Crystal; Space group; Case; Theory; Remark; Result; measured
CuMg26Se27; Fm-3m; -; B3LYP; -; volume 21 Å³/atom; -
arsenopyrite-type RuSbTe; P2_1/c; -; r²SCAN+rVV10; -; bulk modulus 120 GPa; -
scheelite-type yttrium orthovanadate; -; -; a search for hops corrected in HSE06 (with a learned potential, which alone relaxed some or all structures); -; migration barrier for interstitial H in all three directions, by HSE06 0.593 eV; -
AsMgPSn; I2_12_12_1; -; HSE; -; theoretical band gap 1.7 eV; -
α-lead orthovanadate; -; -; G0W0 with spin-orbit coupling; -; theoretical band gap 4.4 eV; -
(100) AuPtTi6 surface; Pm-3; -; r²SCAN; on the Ti2Au side of (100), with the saddle 0.36 eV below the gas; barrier to splitting gaseous H2 in r2SCAN 0 eV; -
Mn2Pd3Sn; C2/m; -; r²SCAN; -; bulk modulus 138 GPa; -
Sb4Se3Te3; Cm; -; HSE06+D3; -; "theoretical least direct gap 0.19 eV; theoretical band gap with spin-orbit coupling 0.19 eV; density 6.59 g/cm³; energy above competing phases 5 meV/atom"; Sb2Se1.5Te1.5 (alloy): optical gap 0.09 eV (optical properties)
CuMg2Pd5; P4/mmm; -; r²SCAN; -; net magnetic moment 0.0 μB/atom; -
HfZn; Pm-3m; -; r²SCAN+rVV10; -; volume 17 Å³/atom; -
Ca3SnTe4; R-3m; -; r²SCAN+rVV10; -; "mean surface energy of the equilibrium shape 0.414 J/m²; flatness of the equilibrium shape 1.21; elongation of the equilibrium shape 1; sphericity of the equilibrium shape 0.84; formation energy of a 5 nm particle -1.373 eV per atom"; -
CuO3Ta; C2/m; -; r²SCAN; -; "depth of the self-trapped electron's level 0.56 eV; electron self-trapping energy 0.25 eV"; -
S3Sb4Se3; Pmc2_1; -; DD-RSH-CAM with spin-orbit coupling; -; theoretical excess of the least direct gap over the band gap by DD-RSH-CAM 0.11 eV; -
HZr16; P3m1; treated as non-magnetic; r²SCAN; -; "density 6.39 g/cm³; cohesive energy 5.51 eV/atom; states at Fermi level 0.857 per eV per atom"; -
(12-32) GeLu2Rh3 surface; R-3m; -; r²SCAN; -; surface energy 1.8 J/m2; -
(10-10) Ge3Hf5 surface; P6_3/mcm; -; r²SCAN; -; adsorption energy of whole CH4 in r2SCAN -0.14 eV; -
Ni2V4O9; Cc; -; r²SCAN+U; -; "density 5.22 g/cm³; energy above competing phases 29 meV/atom"; -
Ca2O4Zr; Pbca; -; r²SCAN; -; formation energy -3.5 eV/atom; -
Be2Se3Zn; Cc; -; the Wannier-Mott model (on r²SCAN's masses and permittivity); by the Wannier-Mott model; theoretical binding energy of the exciton that the optical gap counts 0.12 eV; -
zircon-type holmium orthovanadate; -; -; r²SCAN+rVV10; -; "density-of-states mass of the electrons 1.18 mₑ; density-of-states mass of the holes 5.90 mₑ; electrons' least distance to the next band, among the states near their edge 0.61 eV; electron mass in the lightest direction 0.99 mₑ; electron mass in the heaviest direction 1.36 mₑ; distance from the electrons' edge to the other spin's 0.00 eV"; -
GeNiSb; Pbca; -; r²SCAN+rVV10; -; "density 7.92 g/cm³; energy above competing phases 36 meV/atom; cohesive energy 4.07 eV/atom; states at Fermi level 0.18 per eV per atom"; -
CrNb18O36Ti5; P3; -; r²SCAN+U; -; formation energy -2.8 eV/atom; -
BaPdS2; Cmcm; -; r²SCAN; -; "density 4.94 g/cm³; energy above competing phases 5 meV/atom; cohesive energy 4.45 eV/atom"; -
(110) Mn3Ni2O8 surface; C2/m; -; r²SCAN+U+rVV10; -; "semilocal ionisation energy 6.84 eV; semilocal electron affinity 5.00 eV"; -